compound  case  functional  remark  ¹¹⁵In C_Q [MHz]  ηQ
a-InGaZnO4 at a low density of 4.75 g/cm³  In atom (bonded to 5 O; 3.38 Å from the defect) at an O vacancy holding one H (charge +1; as H on metal; the missing O was bonded to 2 In and 1 Ga; nearest metals Ga at 1.8 Å, In at 2.3 Å, In at 2.4 Å, Ga at 3.3 Å and Zn at 3.4 Å)  DFT (r2SCAN)  such values missed their lab check, which had only other elements; a learned potential made the glass  162  0.80